DFT (r2SCAN) run on amorphous GaZnO_x (Ga/Zn = 1/1), Zn atom (bonded to 4 O; 2.52 Å from the defect) at interstitial H (charge -1; as a hydroxyl; nearest metals Zn at 2.4 Å, Zn at 2.5 Å, Ga at 2.6 Å, Ga at 2.7 Å and Zn at 2.7 Å) (remark: not checked against measurements; a learned potential made the glass; metals trap two of the electrons; includes a lasting rearrangement of the glass; without the cell's charged background, about 0.2 eV higher per unit of positive charge; with the core hole its sign may differ) finished: initial-state Zn 1s core-level binding energy shift relative to the Zn average in the defect-free film = -0.13 eV, Zn 1s binding energy shift in the initial-state approximation, relative to the same atom without the defect = -0.36 eV
HSE06 ΔSCF on r2SCAN+rVV10 geometries run on clean Ge(100)-p(2×2) surface with asymmetric dimers, In atom (in C2H6In; bonded to 2 C, and to 2 Ge of the surface) of the adsorbed product of the step InMe3 → InMe2* + Me*, adsorption density 0.78 nm⁻² (remark: its lab check passed, but had no case like this; its calibration, in a metal, may not carry over; the product may have lower forms) finished: In 3d5/2 core-level binding energy (CLBE, from the surface's pre-adsorption vacuum level, aligned to one measured peak) = 448.54 eV
r2SCAN+rVV10 run on an NbOI2-type monolayer of TaOClI (Cl above, I below), in a form with no polar shift, on the polar form's lattice (remark: not checked against measurements; it has no polar well) finished: relative energy vs. the polar state = 0.0 meV per 8-atom cell
r2SCAN+rVV10 run on Zn/W co-substituted Hf₀.₅Zr₀.₅O₂ (monoclinic, P21/c) with cation fractions of 3.12% and 3.12%, respectively, stress-free, Hf₁₅Zr₁₅ZnWO₆₄ SQS supercell, one configuration finished: β angle = 99.1 degrees, volume per cation site = 34.44 Å^3
DFT-PBEsol run on polar Pca2₁ ZrO₂ with cation-site fractions of 6.25% Ge and 6.25% Ti, fully relaxed, one Zr₂₈Ge₂Ti₂O₆₄ special quasirandom structure (SQS), single-domain, x_1 along the long axis and x_3 along P, with P referenced to fluorite (remark: not checked against measurements) finished: elastic tensor component C11 = 223 GPa, elastic tensor component C22 = 336 GPa, elastic tensor component C33 = 351 GPa, elastic tensor component C23 = 111 GPa, elastic tensor component C13 = 62 GPa, elastic tensor component C12 = 76 GPa
harmonic transition-state theory on RPBE//rev-vdW-DF2 run on CH₃CCHCCH₃* → CH₃CCHCCH₂* + H* on the Al-terminated NiAl(100) surface finished: 200 °C forward rate constant, log10(k/s⁻¹) = 0.3, 300 °C forward rate constant, log10(k/s⁻¹) = 2.5, 400 °C forward rate constant, log10(k/s⁻¹) = 4.0, lg(k_rev/s⁻¹) at 300 °C, site-normalised, unit coverages = 3.8
DFT (r2SCAN) run on cubic La₂O₃ (space group Ia3̄), point defect Agᵢ (remark: the spin is unsure; a lower state may be missing) finished: number of unpaired spins in charge state +2 = 1, number of unpaired spins in charge state +1 = 0.0, number of unpaired spins in charge state -1 = 0.0, Ag local moment for q = +2 (PAW sphere) = 0.28 Bohr magnetons
HSE06 + one-dimensional multiphonon theory run on wurtzite GaN (space group P63mc), Li on Ga's site next to Zn on Ga's site, net spin 2 μB at charge +1 and 1 μB at charge 0 (remark: from an extrapolated curve; such values missed their lab check badly, and real capture can be far faster) finished: hole capture cross-section σp at 300 K via direct multiphonon emission, defect charge q = 0 before capture = 3.6e-16 cm², hole capture cross-section σp at 150 K via direct multiphonon emission, defect charge q = 0 before capture = 4.7e-16 cm², hole capture cross-section σp at 450 K via direct multiphonon emission, defect charge q = 0 before capture = 3.1e-16 cm², hole capture coefficient Cp at 300 K by direct multiphonon capture, initial charge state 0 = 3.6e-09 cm³/s, Ea(σp) near 300 K, q = 0 before capture = -0.01 eV
DFT (r2SCAN) run on In-Ga-Zn oxide (amorphous, 2:1:3 metal atomic ratio), Ga atom (bonded to 4 O; 3.39 Å from the defect) at interstitial H (charge +1; as a hydroxyl; nearest metals Zn at 2.4 Å, In at 2.7 Å, In at 2.7 Å, Zn at 2.9 Å and Zn at 3.0 Å) (remark: not checked against measurements; a learned potential made the glass; without the cell's charged background, about 0.2 eV higher per unit of positive charge; with the core hole its sign may differ) finished: initial-state Ga 1s core-level binding energy shift relative to the Ga average in the defect-free film = 0.08 eV, Ga 1s binding energy shift in the initial-state approximation, relative to the same atom without the defect = 0.08 eV
transition-state theory with Eckart tunneling on PBE0-D3(BJ)//ωB97X-D3(BJ) run on gas-phase ligand-exchange reaction HfH₂Cl₂ + SiH₄ → HfH₃Cl + SiH₃Cl (remark: not checked against measurements) finished: decadic logarithm of the reaction rate constant in cm³ per molecule per second at 100 °C in the high-pressure limit = -27.8, decadic logarithm of the reaction rate constant in cm³ per molecule per second at 200 °C in the high-pressure limit = -24.5, decadic logarithm of the reaction rate constant in cm³ per molecule per second at 300 °C in the high-pressure limit = -22.6, decadic logarithm of the reaction rate constant in cm³ per molecule per second at 400 °C in the high-pressure limit = -21.2
r2SCAN on r2SCAN+rVV10 geometries run on bare MgO(100) surface, F atom (bonded to C; F-C 1.31 Å; one of 2 alike) of intact adsorbed hexafluorobutadiene, adsorption density 0.71 nm⁻² (remark: at best metastable, as a reacted form is lower) finished: Bader charge on F in the ground state = -0.65 e, final-state Bader charge of F, including the core-hole charge = 0.08 e, increase in the adsorbate's Bader electron population with the core hole (an overestimate of the charge transfer) = 0.13, range (max − min) of F 1s shifts over like atoms in the initial-state approximation = 0.06 eV
hybrid DFT (HSE06) run on BiSbTe₃ (space group P2/m), point defect Ta_Bi, ordered phase of the alloy (remark: an unsure finite-size correction; spin-orbit coupling matters here, and is left out; less sure for a partly filled d or f shell; a charge may not be stable; this method missed its lab check) finished: trap depth Ec − Et (0/+) = 0.11 eV
transition-state theory on r2SCAN+rVV10 run on amorphous Hf₂Si₂O₅N₂ network, reaction Hf-O + HCl → Hf-Cl + H-O of one molecule with one Hf-O bond, at one 2.02 Å bond picked for a low transition state, with the attacked Hf bonded to 3 O and 2 N, and the leaving O to 1 Si and 1 Hf at an angle of 104° to the bond (remark: not checked against measurements; a learned potential made the glass; the search is unsure in glasses with a metal; the attacked bond doesn't fully break; no tunnelling or back reaction) finished: log10 of the reaction rate constant k in s⁻¹ at 400 °C, starting from the molecular precursor state beside the bond = 12.7, base-10 logarithm of the per-bond reaction rate in s⁻¹ under equilibrium with the gas phase (p = 1 bar, T = 400 °C) = 4.0, log10 of the reaction rate constant k in s⁻¹ at 900 °C, starting from the molecular precursor state beside the bond = 12.9, base-10 logarithm of the per-bond reaction rate in s⁻¹ under equilibrium with the gas phase (p = 1 bar, T = 900 °C) = 5.0
RPBE run on near-interface Si dangling bond (back bonds: 2 Si, 1 O) in SiO₂ on Si(001), 1.2 Å into the Si from interface 1, total charge 0, reaction: Si-H + NH3 → Si-NH2 + H2 (remark: one path at one site in one model; not checked against measurements) finished: initial state (IS) energy with the noninteracting neutral passivated defect and NH₃ gas molecule as the reference = 0.27 eV, transition-state energy relative to the isolated neutral passivated site and gas-phase NH₃ = 1.27 eV, product-state energy referenced to the isolated neutral passivated defect and gaseous NH₃ = 0.44 eV
r2SCAN+rVV10 run on HBr on amorphous Ta₂O₅ with 4.7 OH/nm², intact molecule, surface coverage 0.79 nm^-2 (remark: not checked against measurements; one small patch, and a learned potential made the glass; the surface is metastable, as it has a lower form; at best metastable, as a reacted form is lower in r2SCAN+rVV10) finished: ΔE_ads (negative means binding) = -0.48 eV
DFT-PBEsol run on isolated Ni adatom on Zr(0001) finished: dTS(ad–Zr), shortest, lowest-barrier hop = 2.49 angstrom, elevation above the unadsorbed surface's outermost atom at the activated state of the easiest hop = 1.72 angstrom, abs(ms) of the adatom from Hirshfeld partitioning, saddle point of the lowest-barrier hop = 0.00 Bohr magnetons
HISS run on rutile TiO2 (space group P42/mnm), vacancy of Ti, net spin 1 μB at charge -3 and 0 μB at charge -4 (remark: one charge is never the lowest (negative U); depends on the cell's size; such values missed their lab check) finished: effective mode energy in charge state -3, one-dimensional -3/-4 configuration coordinate = 39 meV, Franck–Condon shift dFC in charge state -4, from the geometry of charge state -3 = 1.82 eV, electron–phonon coupling strength (Huang–Rhys factor) in charge state -4, from the geometry of charge state -3 = 38, effective mode energy in charge state -4, one-dimensional -3/-4 configuration coordinate = 44 meV, 0 K emission peak width (FWHM) for capture of a CBM electron by the -3 charge state = 0.66 eV
PBE0-D3(BJ)//ωB97X-D3(BJ) run on gas-phase ligand-exchange reaction IrCl₃ + SiH₂I₂ → IrCl₂I + SiH₂ClI (remark: not checked against measurements; strong spin-orbit coupling is left out) finished: enthalpy change of the reaction at 298 K = -65.8 kJ mol⁻¹
r2SCAN+rVV10 run on MoSi₂(110)/w-AlN(0001)/MoSi₂(110) heterostructure under short-circuit boundary conditions, 8 cation planes thick, tetragonal MoSi2 strained to fit the film, abrupt single-domain model, polarized from bottom to top, with one N vacancy in the outermost layer at the bottom interface, one per 75 Å², neutral cell, planes counted from the interface that the polarization points away from (remark: not checked against measurements; an electrode reconstructed) finished: layer-resolved defect-induced band shift vs. EF (cation layer 1) = -0.28 eV, layer-resolved defect-induced band shift vs. EF (cation layer 2) = -0.23 eV, layer-resolved defect-induced band shift vs. EF (cation layer 3) = -0.20 eV, layer-resolved defect-induced band shift vs. EF (cation layer 4) = -0.16 eV, layer-resolved defect-induced band shift vs. EF (cation layer 5) = -0.11 eV, layer-resolved defect-induced band shift vs. EF (cation layer 6) = -0.07 eV
r2SCAN ΔSCF on r2SCAN+rVV10 geometries run on pristine (010) facet of Pnma NiSi (smallest lattice constant b), O atom (bonded to C; O-C 1.16 Å; one of 3 alike) of intact adsorbed Ni(CO)4, adsorption density 0.89 nm⁻² (remark: its lab check passed, but had no case like this; the thin slab distorts; the surface is metastable, as it has a lower form; partly dissociated, with a bond stretched by over 18%; at best metastable, as a reacted form is lower) finished: BE(O 1s) relative to the Fermi edge with single-line experimental calibration = 531.95 eV
HSE06 ΔSCF on r2SCAN geometries run on 2H-WSe2 (space group P63/mmc), Mo on W's site next to P on Se's site, 2H polytype, at the measured lattice, charge -1, atom: Se with 1 Mo at 2.52 Å and 2 W at 2.52 Å, 2.5 Å from the defect (remark: such values missed their lab check, which had only other elements) finished: Se 3d XPS chemical shift relative to the defect-free host = -0.50 eV
DFT (r2SCAN) run on melt-quenched amorphous InGaZnO₄ (quench rate 270 K/ps), O vacancy holding one H (charge -1; with two electrons trapped on metals) (remark: not checked against measurements; a learned potential made the glass; with the core hole its sign may differ; most sites may ionize in a larger cell; some sites aren't minima in HSE06; some sites include a lasting rearrangement of the glass; most sites are probably less stable than at charge +1) finished: scatter (1σ) of the initial-state O 1s binding-energy shift among 26 sites, each averaged over the O within 4 Å of the defect, relative to the same atoms without it = 0.12 eV
rev-vdW-DF2 run on Mo(110) (clean), band of the B-Cl stretch of Cl bonded to B and Mo (mixed with the symmetric Mo-B stretch of B bonded to two Cl and three Mo; one mode per cell) at the reacting site after the step BCl3 → BCl2* + Cl*, slab model with a cell area of 1.1 nm² (remark: such values missed their lab check in r2SCAN+rVV10; the product may have lower forms) finished: harmonic frequency = 637 1/cm
DD-RSH-CAM run on HfSiO₄ (space group I4₁/amd), point defect Pd_Si (remark: less sure for a partly filled d or f shell) finished: trap level Et − Ev (3−/2−) = 6.16 eV, trap depth Ec − Et (3−/2−) = 2.74 eV, trap level Et − Ev (4−/3−) = 7.58 eV, trap depth Ec − Et (4−/3−) = 1.31 eV